With BEEF-vdW (Quantum ESPRESSO), we obtain for a +5%-strained nickel (111) surface with adsorbed O atoms an Ead of O at 1/4 ML coverage of -2.41 eV, an O adsorption energy (θ = 1/4 → 1/2 ML) of -1.65 eV, an oxygen adsorption energy for the coverage step from 1/2 to 1 ML of -0.433 eV and a perpendicular O vibrational frequency at 1/4 ML of 418 cm-1.

With PET-MAD (a learned potential), we obtain for oxygen on a monolayer of Mo on Ag on Ir(111) an Ead of O at 1/4 ML coverage of -5.38 eV, an O adsorption energy (θ = 1/4 → 1/2 ML) of -5.07 eV, an oxygen adsorption energy for the coverage step from 1/2 to 1 ML of -4.74 eV and a perpendicular O vibrational frequency at 1/4 ML of 504 cm-1.

Calculations on O/Ta(110) with r2SCAN (VASP, free layers: 2, k points: 12, layers: 4, spin orbit: False) yield an Ead of O at 1/4 ML coverage of -5.28 eV and a work function shift at 1/4 ML coverage of -0.47 eV.

With the mean of r2SCAN and BEEF-vdW, we obtain for O on the Pd(111)-supported Ru monolayer with an interlayer of Os (slab strained by +4%) an Ead of O at 1/4 ML coverage of -3.10 eV, an O adsorption energy (θ = 1/4 → 1/2 ML) of -2.41 eV, an oxygen adsorption energy for the coverage step from 1/2 to 1 ML of -2.05 eV, a work function shift at 1/4 ML coverage of 0.44 eV, a perpendicular O vibrational frequency at 1/4 ML of 428 cm-1 and a ΔE for exchanging the top two layers in the presence of oxygen of 0.12 eV per atom.

Calculations on O/Fe/Ni/Fe(110) at -3.5% strain with r2SCAN (VASP) yield an Ead of O at 1/4 ML coverage of -3.44 eV, an O adsorption energy (θ = 1/4 → 1/2 ML) of -1.83 eV, an oxygen adsorption energy for the coverage step from 1/2 to 1 ML of -1.03 eV and a perpendicular O vibrational frequency at 1/4 ML of 493 cm-1.

Calculations on a -4%-strained silver (111) surface with adsorbed O atoms with the mean of r2SCAN and BEEF-vdW yield an Ead of O at 1/4 ML coverage of -0.158 eV, an O adsorption energy (θ = 1/4 → 1/2 ML) of 0.826 eV, an oxygen adsorption energy for the coverage step from 1/2 to 1 ML of 1.76 eV, a work function shift at 1/4 ML coverage of 1.65 eV, a perpendicular O vibrational frequency at 1/4 ML of 398 cm-1 and a ΔE for exchanging the top two layers in the presence of oxygen of 0.00 eV per atom.

With PET-MAD (a learned potential), we obtain for O/Al/V/Al(111) an Ead of O at 1/4 ML coverage of -5.28 eV, an O adsorption energy (θ = 1/4 → 1/2 ML) of -5.36 eV, an oxygen adsorption energy for the coverage step from 1/2 to 1 ML of -6.08 eV and a perpendicular O vibrational frequency at 1/4 ML of 353 cm-1.

With PET-MAD (a learned potential), we obtain for oxygen on Pt(111) at -2.5% strain an Ead of O at 1/4 ML coverage of -1.91 eV, an O adsorption energy (θ = 1/4 → 1/2 ML) of -1.05 eV, an oxygen adsorption energy for the coverage step from 1/2 to 1 ML of 0.299 eV and a perpendicular O vibrational frequency at 1/4 ML of 482 cm-1.

With PET-MAD (a learned potential), we obtain for oxygen on a monolayer of Al on Ir(111) an Ead of O at 1/4 ML coverage of -5.16 eV, an O adsorption energy (θ = 1/4 → 1/2 ML) of -5.67 eV, an oxygen adsorption energy for the coverage step from 1/2 to 1 ML of -6.26 eV and a perpendicular O vibrational frequency at 1/4 ML of 488 cm-1.

Calculations on oxygen chemisorbed on a one-atom-thick silver overlayer on the (111) face of gold at +2 percent strain with r2SCAN (our DFT code, four layers) yield an Ead of O at 1/4 ML coverage of -0.673 eV and a work function shift at 1/4 ML coverage of 1.06 eV.

With r2SCAN (VASP), we obtain for oxygen on a monolayer of Ru on Rh on Ru(0001) an Ead of O at 1/4 ML coverage of -3.21 eV and a work function shift at 1/4 ML coverage of 0.25 eV.

Calculations on oxygen on a monolayer of Ir on Os on Ru(0001) at -3.5% strain with the mean of r2SCAN and BEEF-vdW yield an Ead of O at 1/4 ML coverage of -1.28 eV, an O adsorption energy (θ = 1/4 → 1/2 ML) of -0.906 eV, a work function shift at 1/4 ML coverage of 0.52 eV, a perpendicular O vibrational frequency at 1/4 ML of 522 cm-1 and a ΔE for exchanging the top two layers in the presence of oxygen of -0.22 eV per atom.

Calculations on O/Co(0001) with r2SCAN (our DFT code, four layers) yield an Ead of O at 1/4 ML coverage of -2.76 eV, an O adsorption energy (θ = 1/4 → 1/2 ML) of -1.91 eV, an oxygen adsorption energy for the coverage step from 1/2 to 1 ML of -1.09 eV and a work function shift at 1/4 ML coverage of 0.54 eV.

Calculations on atomic oxygen on the Ru monolayer supported on W(110) with PET-MAD (a learned potential) yield an Ead of O at 1/4 ML coverage of -3.85 eV, an O adsorption energy (θ = 1/4 → 1/2 ML) of -3.42 eV, an oxygen adsorption energy for the coverage step from 1/2 to 1 ML of -2.89 eV and a perpendicular O vibrational frequency at 1/4 ML of 433 cm-1.

Calculations on O on the Pd(111)-supported Pt monolayer with an interlayer of Ag with BEEF-vdW (Quantum ESPRESSO) yield an Ead of O at 1/4 ML coverage of -0.906 eV, an O adsorption energy (θ = 1/4 → 1/2 ML) of -0.119 eV, an oxygen adsorption energy for the coverage step from 1/2 to 1 ML of 1.04 eV and a work function shift at 1/4 ML coverage of -0.07 eV.

With BEEF-vdW (Quantum ESPRESSO), we obtain for oxygen on a monolayer of Ir on Ir on Rh(111) at -3.7% strain an Ead of O at 1/4 ML coverage of -1.30 eV, an O adsorption energy (θ = 1/4 → 1/2 ML) of -0.821 eV, a work function shift at 1/4 ML coverage of 0.49 eV and a perpendicular O vibrational frequency at 1/4 ML of 503 cm-1.

Calculations on a -4.9%-strained tungsten (110) surface with adsorbed O atoms with r2SCAN (our DFT code, free layers: 2, k points: 12, layers: 4, spin orbit: False) yield an Ead of O at 1/4 ML coverage of -4.17 eV and an O adsorption energy (θ = 1/4 → 1/2 ML) of -4.08 eV.

Calculations on oxygen on a monolayer of Cu on Ir on Cu(111) at +10% strain with the mean of r2SCAN and BEEF-vdW yield an Ead of O at 1/4 ML coverage of -2.08 eV, an O adsorption energy (θ = 1/4 → 1/2 ML) of -1.01 eV, an oxygen adsorption energy for the coverage step from 1/2 to 1 ML of 0.325 eV, a work function shift at 1/4 ML coverage of 0.93 eV, a perpendicular O vibrational frequency at 1/4 ML of 445 cm-1 and a ΔE for exchanging the top two layers in the presence of oxygen of 0.054 eV per atom.

With r2SCAN (VASP), we obtain for O/Ir/Os/Ir(111) at -4.5% strain an Ead of O at 1/4 ML coverage of -1.26 eV, an O adsorption energy (θ = 1/4 → 1/2 ML) of -0.693 eV, a work function shift at 1/4 ML coverage of 0.60 eV and a perpendicular O vibrational frequency at 1/4 ML of 534 cm-1.

With r2SCAN (our DFT code), we obtain for a +6%-strained zinc (0001) surface with adsorbed O atoms an Ead of O at 1/4 ML coverage of -2.40 eV, an O adsorption energy (θ = 1/4 → 1/2 ML) of -2.11 eV, an oxygen adsorption energy for the coverage step from 1/2 to 1 ML of 0.0384 eV and a perpendicular O vibrational frequency at 1/4 ML of 347 cm-1.

Calculations on oxygen on Nb(110) at +1.5% strain with PET-MAD (a learned potential) yield an Ead of O at 1/4 ML coverage of -5.88 eV, an O adsorption energy (θ = 1/4 → 1/2 ML) of -5.74 eV, an oxygen adsorption energy for the coverage step from 1/2 to 1 ML of -5.22 eV and a perpendicular O vibrational frequency at 1/4 ML of 477 cm-1.

Calculations on oxygen chemisorbed on a one-atom-thick rhenium overlayer on the (110) face of tungsten at -3 percent strain with PET-MAD (a learned potential) yield an Ead of O at 1/4 ML coverage of -3.90 eV, an O adsorption energy (θ = 1/4 → 1/2 ML) of -4.00 eV, an oxygen adsorption energy for the coverage step from 1/2 to 1 ML of -3.46 eV and a perpendicular O vibrational frequency at 1/4 ML of 507 cm-1.

With PET-MAD (a learned potential), we obtain for O on the Cu(111)-supported Ni monolayer with an interlayer of Zn (slab strained by +2%) an Ead of O at 1/4 ML coverage of -3.72 eV, an O adsorption energy (θ = 1/4 → 1/2 ML) of -2.86 eV, an oxygen adsorption energy for the coverage step from 1/2 to 1 ML of -1.25 eV and a perpendicular O vibrational frequency at 1/4 ML of 501 cm-1.

Calculations on O/Re/Ir/Re(0001) with PET-MAD (a learned potential) yield an Ead of O at 1/4 ML coverage of -4.46 eV, an O adsorption energy (θ = 1/4 → 1/2 ML) of -4.40 eV, an oxygen adsorption energy for the coverage step from 1/2 to 1 ML of -3.90 eV and a perpendicular O vibrational frequency at 1/4 ML of 525 cm-1.

Calculations on oxygen on Cu(111) at +5.5% strain with PET-MAD (a learned potential) yield an Ead of O at 1/4 ML coverage of -2.96 eV, an O adsorption energy (θ = 1/4 → 1/2 ML) of -1.87 eV, an oxygen adsorption energy for the coverage step from 1/2 to 1 ML of -0.163 eV and a perpendicular O vibrational frequency at 1/4 ML of 402 cm-1.

With PET-MAD (a learned potential), we obtain for oxygen chemisorbed on a one-atom-thick vanadium overlayer on the (0001) face of ruthenium at +3 percent strain an Ead of O at 1/4 ML coverage of -6.74 eV, an O adsorption energy (θ = 1/4 → 1/2 ML) of -6.19 eV, an oxygen adsorption energy for the coverage step from 1/2 to 1 ML of -5.47 eV and a perpendicular O vibrational frequency at 1/4 ML of 512 cm-1.

With BEEF-vdW (VASP, free layers: 2, k points: 12, layers: 4), we obtain for a +2%-strained ruthenium (0001) surface with adsorbed O atoms an Ead of O at 1/4 ML coverage of -2.82 eV, an O adsorption energy (θ = 1/4 → 1/2 ML) of -2.18 eV, a work function shift at 1/4 ML coverage of 0.29 eV and a perpendicular O vibrational frequency at 1/4 ML of 444 cm-1.

Calculations on oxygen on Y(0001) at -2% strain with PET-MAD (a learned potential) yield an Ead of O at 1/4 ML coverage of -7.24 eV, an O adsorption energy (θ = 1/4 → 1/2 ML) of -7.11 eV, an oxygen adsorption energy for the coverage step from 1/2 to 1 ML of -7.35 eV and a perpendicular O vibrational frequency at 1/4 ML of 363 cm-1.

Calculations on a +4.3%-strained vanadium (110) surface with adsorbed O atoms with PET-MAD (a learned potential) yield an Ead of O at 1/4 ML coverage of -6.39 eV, an O adsorption energy (θ = 1/4 → 1/2 ML) of -5.94 eV, an oxygen adsorption energy for the coverage step from 1/2 to 1 ML of -5.04 eV and a perpendicular O vibrational frequency at 1/4 ML of 510 cm-1.

With PET-MAD (a learned potential), we obtain for oxygen chemisorbed on a one-atom-thick technetium overlayer on the (110) face of molybdenum at -3 percent strain an Ead of O at 1/4 ML coverage of -4.01 eV, an O adsorption energy (θ = 1/4 → 1/2 ML) of -4.14 eV, an oxygen adsorption energy for the coverage step from 1/2 to 1 ML of -3.51 eV and a perpendicular O vibrational frequency at 1/4 ML of 499 cm-1.

Calculations on oxygen chemisorbed on a one-atom-thick ruthenium overlayer on the (0001) face of rhenium at +1.5 percent strain with PET-MAD (a learned potential) yield an Ead of O at 1/4 ML coverage of -3.73 eV, an O adsorption energy (θ = 1/4 → 1/2 ML) of -3.42 eV, an oxygen adsorption energy for the coverage step from 1/2 to 1 ML of -2.50 eV and a perpendicular O vibrational frequency at 1/4 ML of 474 cm-1.

With r2SCAN (our DFT code, four layers), we obtain for oxygen on a monolayer of Pt on Ir on Pt(111) at -1.5% strain an Ead of O at 1/4 ML coverage of -0.964 eV and an O adsorption energy (θ = 1/4 → 1/2 ML) of -0.474 eV.